Calculations on sodium lanthanum hafnium oxide (NaLaHf₂O₆) (space group #146) with DFT (LDA) (remark: doubtful: it includes the strain energy of another functional's geometry) yield a ΔHf of -3.56 eV/atom.